With r2SCAN, we obtain for erbium nickel sulfide (Er₅NiS₄) (space group I4/m) (remark: 4f moments left out) a magnetization M of 0.0 μB per atom. Calculations on Gd12Al20O47S (space group P1) with r2SCAN yield a bulk modulus B_0 of 177 GPa.